Computed values

compound  system  functional  remark  oxygen-17 quadrupolar coupling C_Q [MHz]  electric field gradient asymmetry parameter
reduced-density amorphous InGaZnO$_{4}$ (ρ = 5.24 g cm⁻³)  O atom (bonded to 1 In, 1 Ga and 1 Zn; 3.54 Å from the defect) at interstitial H (charge +1; as a hydroxyl; nearest metals Zn at 2.5 Å, In at 2.7 Å, Ga at 3.2 Å, Ga at 3.4 Å and Zn at 3.5 Å)  r2SCAN meta-GGA  such values missed their lab check; a learned potential made the glass  4.07  0.63
amorphous In-Ga-Zn oxide (In:Ga:Zn = 3:1:1)  O atom (bonded to 2 In and 1 Ga at 1.83 to 2.17 Å), defect-free, quenched sample 4  r2SCAN meta-GGA  such values missed their lab check; a learned potential made the glass  3.57  0.36
amorphous ternary oxide containing indium and zinc in a mole ratio of 1 to 1  O atom (bonded to 3 In and 1 Zn; 3.32 Å from the defect) at an O vacancy (charge 0; the missing O was bonded to 1 In and 3 Zn; nearest metals In at 1.5 Å, Zn at 1.7 Å, Zn at 2.4 Å, Zn at 2.4 Å and In at 3.4 Å)  r2SCAN meta-GGA  such values missed their lab check; a learned potential made the glass  -1.98  0.38